Simulation summary

Crystal & Space group & experimental value & Functional & Result \\
\hline
tetragonal RaSrCl$_{4}$ & P4/mmm, No. 123 & - & r2SCAN+rVV10 & mean atomic volume 31.4 A^3/atom \\
rhombohedral Ag$_{4}$ZnAl$_{2}$ & R$\bar{3}$m, No. 166 & - & r2SCAN & ε$_{1}$ at 633 nm -10; imaginary part of the dielectric constant at a wavelength of 633 nm 6.8 \\
tetragonal CrRh$_{5}$Pt$_{2}$ & I4/mmm, No. 139 & - & r2SCAN & imaginary dielectric function ε$_{2}$ (interband only) at 0.5 eV 165; imaginary dielectric function ε$_{2}$ (interband only) at 0.75 eV 87; imaginary dielectric function ε$_{2}$ (interband only) at 1 eV 64; imaginary dielectric function ε$_{2}$ (interband only) at 1.25 eV 59; imaginary dielectric function ε$_{2}$ (interband only) at 1.5 eV 45; imaginary dielectric function ε$_{2}$ (interband only) at 2 eV 34 \\
rhombohedral SrMg$_{2}$Ni$_{9}$ & R$\bar{3}$m, No. 166 & - & r2SCAN & nickel 3d occupation number per atom 8.9; nickel 3d band centre (filled states only, Fermi level at zero) -1.85 eV \\
monoclinic Hf$_{4}$Fe$_{2}$In$_{5}$ & P2/m, No. 10 & - & r2SCAN & incompressibility 99 GPa \\
cubic AuTi3N & Pm-3m, No. 221 & - & r2SCAN & density 8.44 g cm⁻³ \\
orthorhombic Sc$_{2}$IrPtGa$_{4}$ & Amm2, No. 38 & - & r2SCAN & imaginary dielectric function ε$_{2}$ (interband only) at 3 eV 13; imaginary dielectric function ε$_{2}$ (interband only) at 5 eV 9.3 \\
orthorhombic La$_{2}$IrGa$_{3}$ & Fmmm, No. 69 & - & r2SCAN & d$_{NN}$(Ir–Ga) 2.51 Å; d$_{NN}$(La–Ir) 3.13 Å; d$_{NN}$(La–Ga) 3.21 Å \\
orthorhombic Rb$_{2}$MgBrCl$_{3}$ & Immm, No. 71 & - & HSE06 & theoretical band gap 5.79 eV \\
orthorhombic Nb$_{14}$RhPt & Cmmm, No. 65 & - & r2SCAN & Rh-site V$_{zz}$ 9.65 ×10²¹ V/m²; EFG asymmetry parameter η at the Rh site 0.46 \\
SnS & P4/nmm & SnS (Pnma): band gap = 1.08 eV (300 K, optical absorption); SnS (orthorhombic, Pnma): smallest direct gap = 1.3 eV (approximate) & HSE06 & theoretical E$_{g}$^dir 1.11 eV; theoretical E$_{gap}$ with SO coupling 1.05 eV; theoretical smallest direct gap including spin–orbit coupling (SOC) 1.11 eV \\
monoclinic C$_{8}$H$_{7}$BrO$_{3}$ & C2/c, No. 15 & - & r2SCAN+rVV10 & hole effective mass along the c axis 2.0 mₑ; hole effective mass along the b axis 7.5 mₑ \\